First-principles data

When the point defect Ru$_\text{Sn}$ in rutile tin dioxide is calculated with DD-RSH-CAM, the shortest Ru–O bond length, q = -1 is 2.05 angstrom and the off-center displacement of Ru (charge state -1) is 0.00 angstrom. We ran r2SCAN meta-GGA on the point defect Ru$_\text{i}$ in cubic yttrium oxide in No. 206 and found that its shortest Ru–O bond length, q = +5 is 1.98 angstrom, its shortest Ru–O bond length, q = +4 is 1.98 angstrom, its shortest Ru–O bond length, q = +3 is 2.11 angstrom, its shortest Ru–O bond length, q = +2 is 2.18 angstrom, its shortest Ru–O bond length, q = +1 is 2.20 angstrom and its shortest Ru–O bond length, q = 0 is 2.39 angstrom. When Ru on Hf's site in HfO2 in Pca21 is calculated with r2SCAN meta-GGA, the shortest Ru–O bond length, q = +4 is 1.76 angstrom, the off-center displacement of Ru (charge state +4) is 0.30 angstrom, the shortest Ru–O bond length, q = +3 is 1.79 angstrom, the off-center displacement of Ru (charge state +3) is 0.08 angstrom, the shortest Ru–O bond length, q = +2 is 1.86 angstrom and the off-center displacement of Ru (charge state +2) is 0.06 angstrom. We ran r2SCAN meta-GGA on the point defect Ru$_\text{W}$ in WO$_3$ (tungsten trioxide) in No. 14 and found that its shortest Ru–O bond length, q = +2 is 1.71 angstrom, its off-center displacement of Ru (charge state +2) is 0.12 angstrom, its shortest Ru–O bond length, q = +1 is 1.70 angstrom, its off-center displacement of Ru (charge state +1) is 0.07 angstrom, its shortest Ru–O bond length, q = 0 is 1.74 angstrom and its off-center displacement of Ru (charge state 0) is 0.09 angstrom. We ran r2SCAN meta-GGA on the point defect Ru$_\text{i}$ in α-alumina (remark: this charge state isn't settled) and found that its shortest Ru–O bond length, q = -4 is 2.20 angstrom. When Ru on Zr's site in ZrO2 in Pca21 is calculated with DD-RSH-CAM, the shortest Ru–O bond length, q = +1 is 1.86 angstrom, the off-center displacement of Ru (charge state +1) is 0.31 angstrom, the shortest Ru–O bond length, q = 0 is 1.90 angstrom, the off-center displacement of Ru (charge state 0) is 0.30 angstrom, the shortest Ru–O bond length, q = -1 is 2.00 angstrom and the off-center displacement of Ru (charge state -1) is 0.28 angstrom. We ran DD-RSH-CAM on the point defect Ru$_\text{Nb}$ in B-niobium pentoxide in No. 15 and found that its shortest Ru–O bond length, q = +3 is 1.66 angstrom, its off-center displacement of Ru (charge state +3) is 0.23 angstrom, its shortest Ru–O bond length, q = +2 is 1.80 angstrom, its off-center displacement of Ru (charge state +2) is 0.30 angstrom, its shortest Ru–O bond length, q = +1 is 1.85 angstrom and its off-center displacement of Ru (charge state +1) is 0.21 angstrom. When the point defect Ru$_\text{Be}$ in bromellite (beryllium oxide) is calculated with HSE06 hybrid DFT, the shortest Ru–O bond length, q = +3 is 1.75 angstrom, the off-center displacement of Ru (charge state +3) is 0.30 angstrom, the shortest Ru–O bond length, q = +2 is 1.83 angstrom, the off-center displacement of Ru (charge state +2) is 0.27 angstrom, the shortest Ru–O bond length, q = +1 is 1.91 angstrom and the off-center displacement of Ru (charge state +1) is 0.30 angstrom. We ran r2SCAN meta-GGA on the point defect Ru$_\text{Ti}$ in cubic strontium titanate in No. 221 and found that its shortest Ru–O bond length, q = -2 is 2.02 angstrom and its off-center displacement of Ru (charge state -2) is 0.00 angstrom.